r²SCAN gives a pair made of a gallium antisite on the arsenic site and a magnesium-on-gallium substitution (Ga_As–Mg_Ga) in GaAs (q = +3) (remark: such values missed their lab check; one k-point can split like atoms by about 0.3 eV) an initial-state As 3d binding-energy shift from the perfect crystal (mean over 3 atoms 3.3 Å from the defect's centre) of 0.89 eV, an initial-state As 3d binding-energy shift from the perfect crystal (mean over 2 atoms 4.2 Å from the defect's centre) of 0.72 eV and an initial-state As 3d binding-energy shift from the perfect crystal (mean over 3 atoms 4.8 Å from the defect's centre) of 0.71 eV.